Interstitial Fe in cubic Sc2O3 (space group Ia-3) was studied in hybrid DFT (HSE06) (remark: further charges may be stable; this method failed its lab check on such levels), where its transition level (4+/3+) above E<sub>v</sub> equals 0.26 eV, its triple donor level (3+/2+) above E<sub>v</sub> equals 1.50 eV, its double donor level (2+/+) above E<sub>v</sub> equals 3.01 eV and its double donor level (2+/+) below E<sub>c</sub> equals 2.70 eV.
O3-NaRhO2 (space group R-3m) was studied in DFT (r2SCAN), where its h⁺ polaron eff. mass equals 10 mₑ.
Hole transport in Cs<sub>2</sub>Pt<sub>3</sub>Se<sub>4</sub> (space group Fmmm, no. 69) was studied in HSE06 with spin–orbit coupling, where its Seebeck coefficient at 300 K and a carrier concentration of 1e+18 cm⁻³ equals 485 μV/K, its Seebeck coefficient at 300 K and a carrier concentration of 1e+19 cm⁻³ equals 290 μV/K, its Seebeck coefficient at 300 K and a carrier concentration of 1e+20 cm⁻³ equals 121 μV/K and its Seebeck coefficient at 300 K and a carrier concentration of 1e+21 cm⁻³ equals 59 μV/K.
Within r²SCAN with HSE06 band edges, an O dopant on a F site (O<sub>F</sub>) in F<sub>13</sub>Hf<sub>2</sub>Na<sub>5</sub> (space group C2/m, no. 12) (2d (0, 0.5, 0.5), growth limit minimizing the defect's ΔH<sub>f</sub>) is found to have a formation energy (E<sub>F</sub> = E<sub>g</sub>/2) of 1.15 eV.
Within HSE06 with spin–orbit coupling, conduction electrons in B<sub>4</sub>LaO<sub>12</sub>Y<sub>3</sub> (space group R32, no. 155) is found to have a Seebeck coefficient at 900 K and a carrier concentration of 1e+18 cm⁻³ of -587 μV/K, a Seebeck coefficient at 900 K and a carrier concentration of 1e+19 cm⁻³ of -390 μV/K, a Seebeck coefficient at 900 K and a carrier concentration of 1e+20 cm⁻³ of -209 μV/K and a Seebeck coefficient at 900 K and a carrier concentration of 1e+21 cm⁻³ of -101 μV/K.
Sr2Ta2O7 (space group Fd-3m) was studied in DFT (r2SCAN), where its conduction-band polaron mass equals 1.6 mₑ.
The Mössbauer hyperfine parameters of 197Au in Au<sub>2</sub>Ca<sub>3</sub>In<sub>3</sub> (space group P-62m, no. 189) was studied in DFT (r2SCAN), where its gold quadrupole splitting Δ equals 3.22 mm/s, its principal EFG component V<sub>zz</sub> at the Au site equals 30.4 ×10²¹ V/m² and its Au quadrupolar asymmetry parameter η<sub>Q</sub> equals 0.00.
alpha-silver metavanadate was studied in DFT (r2SCAN), where its rms displacement of Ag along the a axis at 298 K equals 0.167 Å, its √⟨u_b²⟩ of Ag at 298 K equals 0.177 Å, its rms displacement of Ag along c at 298 K equals 0.165 Å, its rms displacement of V along the a axis at 298 K equals 0.140 Å, its √⟨u_b²⟩ of V at 298 K equals 0.144 Å and its rms displacement of V along c at 298 K equals 0.108 Å.
A Ge antisite on the Cu site (Ge<sub>Cu</sub>) in stannite-type Cu<sub>2</sub>GeHgS<sub>4</sub> was studied in hybrid DFT (HSE06) (remark: further charges may be stable), where its transition level (3+/+) above E<sub>v</sub> equals 0.22 eV, its transition level (3+/+) below E<sub>c</sub> equals 0.87 eV, its donor level (+/0) above E<sub>v</sub> equals 1.08 eV and its donor level (+/0) below E<sub>c</sub> equals 0.00 eV.
Within r²SCAN+rVV10, Hg<sub>2</sub>RbSe<sub>4</sub>Tl (space group I222, no. 23) is found to have a Tl quadrupolar asymmetry parameter η<sub>Q</sub> of 0.08.
A native H interstitial (H<sub>i</sub>) in K<sub>2</sub>Zn(H<sub>2</sub>P<sub>2</sub>O<sub>7</sub>)<sub>2</sub>·2H<sub>2</sub>O (space group P-1, no. 2) was studied in DD-RSH-CAM, where its transition level (+/-) above E<sub>v</sub> equals 6.56 eV and its transition level (+/-) below E<sub>c</sub> equals 3.83 eV.
Within r²SCAN with HSE06 band edges, a Se dopant on a P site (Se<sub>P</sub>) in γ-manganese tetraphosphide (4a (0.2, 0.25, 0.44), allowed μ<sub>i</sub> giving the lowest defect ΔH<sub>f</sub>) (remark: further charges may be stable) is found to have a formation energy in the -1 charge state with the Fermi level at the valence band maximum of 2.79 eV.